Calculated properties

Hf₀.₅Zr₀.₅O₂ with the monoclinic P21/c structure, Ba acceptors on 3.12% of the cation sublattice, O-site vacancies (1.56%) providing charge compensation, clamped to the polar phase's (001) plane at -2% biaxial strain, in its own lowest orientation, one quasi-random Zr16Hf15BaO63 cell; r2SCAN+rVV10; effective coordination number of barium 5.8; average bond distance of Ba to its bonded neighbors 2.540 Å; effective coordination number of hafnium 6.6; average bond distance of Hf to its bonded neighbors 2.108 Å; effective coordination number of zirconium 6.5; average bond distance of Zr to its bonded neighbors 2.121 Å